formula	case	theory	remark	septet electronic energy relative to the quintet [eV]
gaseous Mn(CO)⁻	quintet, anion of: carbonylmanganese	PBE0-D3(BJ)//ωB97X-D3(BJ)	-	0.31
gaseous Mo(CNMe)	name: (methyl isocyanide)molybdenum	PBE0-D3(BJ)//ωB97X-D3(BJ)	a ground state's spin is unsure	0.32